Computed values

- Ta solutes at the symmetric Σ11 (113)[11̄0] tilt boundary in fcc Rh, solute in place of Rh, solute density per area 1.19 nm⁻²: r2SCAN (remark: the solute's site lies off the boundary plane) d_min(Ta-Rh) 2.50 Å, Bader charge of the Ta solute 1.61 e, expansion normal to the boundary relative to the clean boundary 0.02 Å